First-principles data

- MnNi5Ga6 (Immm), (001) biaxial strain, ε = +2%: DFT-PBEsol (remark: not the ground state) maximum first-shell bond length around gallium 3.136 Å, lattice strain Δd/d_0 of the (001) planes -1.920 %